Simulation summary

When Ta4Cu3 (space group P6/mmm) is calculated with DFT (LDA), the volume is 14.5 A^3/atom.

We ran DFT (LDA) on YBiO2I2 (space group P4mm) and found that its volume is 23.0 A^3/atom.

We ran DFT-PBEsol on Hf5Se4 (space group I4/m) and found that its volume is 20.5 A^3/atom.

When In4Fe3 (space group C2/m) is calculated with DFT-PBEsol, the volume is 17.0 A^3/atom.

We ran DFT-PBEsol on InAlGa2Ru8Sc4 (space group I4/mmm) and found that its volume is 14.9 A^3/atom.

When SnNiCoZr (space group F-43m) is calculated with DFT-PBEsol, the volume is 14.9 A^3/atom.

When MgMo2Si2 (space group P4/mbm) is calculated with PET-OMAD-S (machine-learned potential), the volume is 14.4 A^3/atom.

When ZrTiV4Ge4 (space group P4/m) is calculated with DFT-PBEsol, the volume is 14.9 A^3/atom.

When Ti3HfCN2 (space group P1) is calculated with DFT (r2SCAN), the volume is 11.7 A^3/atom.

We ran DFT-PBEsol on Sc4FeCo3 (space group I4/mmm) and found that its volume is 14.4 A^3/atom.

When Ba2YS3 (space group P-3m1) is calculated with r²SCAN+rVV10, the volume is 27.7 A^3/atom.

When nickel(II) stannate (space group R-3) is calculated with MACE-MPA-0 (machine-learned potential), the volume is 11.5 A^3/atom.